DFT results

thermal ALD of Ru on Ru(0001) using Ru(chd)(CO)₃ and O₃ (doses: 10 Pa for 2 s then 100 Pa for 10 s, with 5 s purges, chd: 1,3-cyclohexadiene) was studied in a mean-field microkinetic model on r²SCAN+rVV10//rev-vdW-DF2 (worse than guessing on published processes) (remark: this model missed its lab check; the model has no sink for the precursor's carbon, so any that stays limits growth; no sign that the precursor is stable), where its atomic layer deposition window, upper temperature (scanned 50–400 °C) equals 125 °C.
three-step thermal ALD of rhodium on the Rh(111) surface with a Rh(hfacac)(CO)₂–O₃–H₂ pulse sequence (doses: 10 Pa for 2 s then 100 Pa for 10 s then 100 Pa for 10 s, with 5 s purges, hfac: hexafluoroacetylacetonate) was studied in a mean-field microkinetic model on RPBE//rev-vdW-DF2 (worse than guessing on published processes) (remark: this model missed its lab check; the model has no sink for the precursor's carbon, so any that stays limits growth; no sign that the precursor is stable; the window has gaps), where its atomic layer deposition window, upper temperature (scanned 50–400 °C) equals 400 °C.
Within a mean-field microkinetic model on rev-vdW-DF2 (worse than guessing on published processes), thermal atomic layer deposition of Ir by exposing Ir(111) to (η⁵-C₅H₄Et)Ir(η⁴-1,3-C₆H₈), NH₃ and H₂ in that order (doses: 10 Pa for 2 s then 100 Pa for 10 s then 100 Pa for 10 s, with 5 s purges, chd: 1,3-cyclohexadiene) (remark: this model missed its lab check; the model has no sink for the precursor's carbon, so any that stays limits growth; no sign that the precursor is stable; rests on which adsorbates are assumed to crowd each other; the precursor may go on decomposing, so the real window may end far lower; the film may be impure) is found to have an atomic layer deposition window, upper temperature (scanned 50–400 °C) of 400 °C.
thermal ALD of Mo on Mo(110) from MoH2Cp2, then O2 (doses: 10 Pa for 2 s then 100 Pa for 10 s, with 5 s purges) was studied in a mean-field microkinetic model on rev-vdW-DF2 (worse than guessing on published processes) (remark: this model missed its lab check; the model has no sink for the precursor's carbon, so any that stays limits growth; no sign that the precursor is stable; saturation is unsure, as dense layers rebuild the surface; rests on which adsorbates are assumed to crowd each other; the precursor may go on decomposing, so the real window may end far lower; the film may be impure), where its atomic layer deposition window, upper temperature (scanned 50–400 °C) equals 400 °C.